Computed values

4H-silicon carbide, defect pair of the Si vacancy and a H interstitial defect (V(Si)–H(i)), 4H polytype, charge state -1, S = 1, at the hexagonal Si site, approximately C_3v symmetry by PBEsol on HSE06 geometries (remark: such values missed their lab check; not corrected for spin contamination) -> spin-spin contribution to the zero-field splitting D 1783 MHz, unsigned ZFS E value (electron spin dipolar term only) 0.00 MHz